| Compound | Symmetry | Case | Functional | Remark | Result |
|---|---|---|---|---|---|
| HfZrS2Se2 | P3m1 | sulfur-site bromine (site 3 of 4), on 1 of 12 sublattice sites | HSE06+D3(BJ) | - | theoretical gap between filled and empty levels 0.000 eV |
| W2Mo2STe7 | P1 | neutral interstitial molybdenum, supercell of 24 atoms | rVV10 | doubtful: it relaxed to a cell whose proportions differ from the given one's by over 8% | theoretical gap between filled and empty levels 0.000 eV |
| Y8CuAs3Te4 | R-3m | tellurium-site selenium (site 1 of 2), on 1 of 8 sublattice sites | r²SCAN | - | theoretical gap between filled and empty levels 0.000 eV |
| Si5Ge2Sn3 | Imm2 | neutral vacant germanium site (next to 4 Si), supercell of 30 atoms | r²SCAN | - | theoretical gap between filled and empty levels 0.000 eV |
| SiGe | R3m | neutral vacant silicon site (site 5 of 8), supercell of 48 atoms | HSE | - | theoretical gap between filled and empty levels 0.000 eV |
| Ge3P4 | P-43m | neutral vacant phosphorus site, supercell of 28 atoms | rSCAN | - | theoretical gap between filled and empty levels 0.000 eV |
| N-phase NaNbO3 | - | neutral vacant oxygen site, supercell of 40 atoms | HSE | - | theoretical gap between filled and empty levels 0.000 eV; largest spin moment on one atom 0.127 μB |
| Cu2ZnGeTe4 | I-42m | - | HSE | - | theoretical gap between filled and empty levels 0.405 eV |